First-principles data

| Formula | Space group | Case | Functional | Remark | Result | experimental value |
|---|---|---|---|---|---|---|
| C₄₂H₂₄N₁₆Te₂ | No. 2 | - | SCAN+rVV10 | - | E_form 0.17 eV per atom | - |
| CuGa₃ | No. 136 | - | SOGGA | - | V/N 16.7 A^3/atom | - |
| WMo3Se8 | P-6m2 | -1% biaxial strain in the (0001) plane | evGW0@r2SCAN | - | computed smallest direct gap 2.163 eV | - |
| MnAl | P4/mmm | -2.25% uniaxial strain along [001], other dimensions held | LDA | - | electronic DOS in a window of about ±0.2 eV centered on the Fermi energy 0.713 states/eV per atom; ⟨vF⟩ 3.892 10⁵ m/s; spin polarisation near the Fermi level -35.19 %; largest on-site spin moment 1.935 μB; total energy per atom referenced to zero strain 2.962 meV atom⁻¹; uniaxial normal stress (compression negative) -3.305 GPa | unstrained MnAl (τ, P4/mmm): ordered moment = 1.94 μB (for Mn) |
| Ag₄C₄N₄Te₃S | No. 6 | (001) in-plane biaxial strain of +4.5% | PBEsol | - | longest Ag–X distance (X = first-shell neighbor) 2.185 Å; strain perpendicular to the (001) plane 1.513 % | - |
| Y₄Al₃N₇ | No. 160 | - | r2SCAN+rVV10 | doubtful: it includes the strain energy of another functional's geometry | E_form -1.55 eV per atom | - |
| Ti₅Ni₆Cu | No. 71 | - | r2SCAN+rVV10 | - | V/N 12.9 A^3/atom | - |
| Pb₂ZnS₂Se | No. 36 | (001) in-plane biaxial strain of -0.5% | PBEsol | - | computed smallest direct gap 1.226 eV | - |
| WPd₃Cu₂ | No. 123 | - | HSE03 | - | electronic DOS in a window of about ±0.2 eV centered on the Fermi energy 0.437 states/eV per atom | - |
| YSeF | No. 12 | - | HSE06+D3(BJ) | - | electron band mass 0.65 m0 | - |
| La₂Co₂Ge | No. 166 | - | MACE-MPA-0 (machine-learned potential) | - | V/N 23.6 A^3/atom | - |
| Sc₅SiSeS₃ | No. 8 | - | PBEsol | - | electronic DOS in a window of about ±0.2 eV centered on the Fermi energy 0.427 states/eV per atom | - |
| WNb₆ | No. 139 | - | r²SCAN | - | V/N 17.6 A^3/atom | - |
| Mn₇Ni | No. 47 | - | MACE-MPA-0 (machine-learned potential) | - | E_form 0.00 eV per atom | - |
| Cu₃Ag₃Sn₂Bi₂ | No. 6 | - | PBEsol | - | E_form 0.08 eV per atom | - |
| FeSeO | No. 14 | - | HSE06 | - | E_form -0.45 eV per atom | - |
| NiIr₅ | No. 65 | - | SCAN+rVV10 | - | electronic DOS in a window of about ±0.2 eV centered on the Fermi energy 1.208 states/eV per atom | - |
| Ti₂CuAl₂ | No. 107 | (001) in-plane biaxial strain of +1% | r²SCAN | - | V/N 15.1 A^3/atom | - |
| L12 Fe₃Pt | - | - | PBEsol | - | VRH Poisson's ratio 0.355; longitudinal sound velocity vl (polycrystalline) 4.633 km s⁻¹; S-wave velocity of the polycrystalline material 2.198 km s⁻¹; Debye temperature derived from elastic moduli 318.2 K | - |
| Hg₂Cd₃S₄Te | No. 160 | ε_biax = +2.25% in the (101̄0) plane, all other strains zero | SevenNet-0 (machine-learned potential) | - | total energy per atom referenced to zero strain 8.634 meV atom⁻¹; average in-plane stress (tensile positive) 2.065 GPa | - |
| hcp Ar | No. 194 | pressure: 1 GPa | MS1 | - | electron band mass 0.56 m0 | Ar (solid, Fm-3m) at ambient pressure: electron mass = 0.5 m_e (from Wannier series of Xe impurity, impurity exciton spectra) |
| B2 NiAl | No. 221 | - | optB88-vdW | - | bulk modulus B0 159 GPa | bulk modulus = 166 GPa |
| WMo2TiSe8 | P3m1 | - | r2SCAN+D3(BJ) | - | bulk modulus B0 50 GPa | - |
| MnFeCoNi | I-4m2 | - | PBEsol | - | bulk modulus B0 240 GPa | - |
| As₂O₃ | No. 186 | pressure: 12 GPa | PBEsol | - | photon energy at which the absorption coefficient reaches 10 μm⁻¹ 2.662 eV; reflectance (589 nm) 31.19 %; refractive index at a wavelength of 589 nm 3.514; absorption index k at 589 nm 0.223; refractive index at a wavelength of 193 nm 2.243; absorption index k at 193 nm 2.252 | As2O3 (claudetite) at ambient pressure: refractive index = 1.92 (biaxial crystal) |
| BaTi₂InO₆ | No. 8 | - | PBEsol | - | V/N 15.4 A^3/atom | - |
| CuCo2Sn2 | Pmma | -0.8% biaxial strain in the (100) plane | PBEsol | - | electronic DOS in a window of about ±0.2 eV centered on the Fermi energy 0.656 states/eV per atom; spin polarisation near the Fermi level -17.24 %; largest on-site spin moment 0.358 μB; total energy per atom referenced to zero strain 2.006 meV atom⁻¹; average in-plane stress (tensile positive) -2.490 GPa | - |
| Ti₃V₃MoCo | No. 148 | - | HSE06 | - | electronic DOS in a window of about ±0.4 eV centered on the Fermi energy 0.669 states/eV per atom | - |
| SrGeCl₆ | No. 166 | - | SCAN | - | electron band mass 0.41 m0 | - |
| MnCu₅Al | No. 123 | - | PBEsol | not the ground state | bulk modulus B0 124 GPa | - |
| Cr₂AlC | No. 160 | - | PBEsol | - | V/N 10.8 A^3/atom | - |
| Al₄SiO₈ | No. 12 | - | LAK | doubtful: it includes the strain energy of another functional's geometry | E_form -3.21 eV per atom | - |